DFT results

21R-SiC
functional: DSH
computed Eg (direct): 4.230 eV
experimental value: SiC (3C, F-43m): smallest direct gap 6.0 eV (298 K)

AlSiS (R3̄m), external pressure of 1 GPa
functional: PBE0
computed Eg (direct): 3.007 eV

AlGa₂La₂As₅ (I4̄m2), in the In₂Ga₂AlAs₅ lattice
functional: HISS
computed Eg (direct): 0.999 eV

ordered ReSTe₀.₇₅Se₀.₂₅ (R3m), (0001) plane strained biaxially by +1%, remaining dimensions unchanged
functional: HSE06
computed Eg (direct): 1.041 eV
E_strain: 2.481 meV/atom
average in-plane normal stress (+ tensile, − compressive): 2.086 GPa